Calculated properties

When Ba₂ScBiN₆ (P4/mmm, tetragonal) (2:2 superlattice) is calculated with DFT (LDA), the density of states within about 0.4 eV of the Fermi level is 1.028 states/eV per atom.
When Zr₂CuRh (Cmmm, orthorhombic) (1:1 superlattice) is calculated with DFT-PBEsol, the density of states within about 0.4 eV of the Fermi level is 0.942 states/eV per atom.
We ran DFT-PBEsol on Nb2V2PdIn (Cmmm) (1 + 1 superlattice) and found that its density of states within about 0.4 eV of the Fermi level is 0.866 states/eV per atom.
When 1T-niobium disulfide is calculated with HSE12s, the density of states within about 0.4 eV of the Fermi level is 0.461 states/eV per atom.
When Ta2Mo3W3 (Pmmn) (2 + 2 superlattice) is calculated with DFT-PBEsol, the density of states within about 0.4 eV of the Fermi level is 0.441 states/eV per atom, the shear modulus (Hill average) is 124.8 GPa, the Young's modulus (Hill average) is 325.9 GPa, the Poisson's ratio (Hill average) is 0.305, the longitudinal speed of sound in a polycrystal is 5.337 km/s and the transverse speed of sound in a polycrystal is 2.825 km/s.
We ran rev-vdW-DF2 on WRh2Co (Ama2) and found that its density of states within about 0.4 eV of the Fermi level is 0.766 states/eV per atom, its spin polarisation near the Fermi level is -4.02 % and its largest spin moment on one atom is 0.701 μB.
We ran WC on TiPdAu (Cmmm, orthorhombic) (1:1 superlattice) and found that its density of states within about 0.4 eV of the Fermi level is 0.543 states/eV per atom.
We ran DFT-PBEsol on U₂CuAuSn₂ (P6̄m2, hexagonal) (1:1 superlattice) and found that its density of states within about 0.4 eV of the Fermi level is 1.465 states/eV per atom, its spin polarisation near the Fermi level is 37.90 % and its largest spin moment on one atom is 2.355 μB.